Simulation summary

At the PET-OMat-S (machine-learned potential) level, ZnCdC₂O₆ [R3̄, #148] shows an alloy formation enthalpy from the R3̄c parent compounds CdCO₃ and ZnCO₃ of 0.212 meV per atom.